* Mn2Pd3(001) slab (I4/mmm, no. 139): RPBE adsorption energy of whole O2 in RPBE -0.12 eV